Calculated properties

With DFT (PBEsol), we obtain for Pd2Cu13 in P-1 a theoretical band-gap energy of 0.00 eV.
With rev-vdW-DF2, we obtain for Hf3S4SeTe in P3m1 (+1.6% biaxial strain in the (0001) plane) a DOS near E_F (about ±0.2 eV) of 0.213 states/eV per atom, an E_strain of 5.214 meV/atom and a direction-averaged in-plane stress σ_ip (positive for tension) of 2.108 GPa.
Calculations on K2O in Pnma with PET-OMAD-S (machine-learned potential) yield a bulk modulus B_0 of 25 GPa.
Calculations on Ni7Pt2Fe2 in C2/m with PET-OMat-S (machine-learned potential) (remark: without LO-TO splitting) yield a highest-frequency Γ mode without LO–TO splitting of 265 cm-1.